Simulation summary

* rhombohedral ordered Cd0.5Hg0.25Zn0.25S [No. 160], ε_[1-100] = +2%, uniaxial: DFT-HSE06 (remark: without LO-TO splitting) maximum zone-center phonon frequency (no LO-TO splitting) 321 cm⁻¹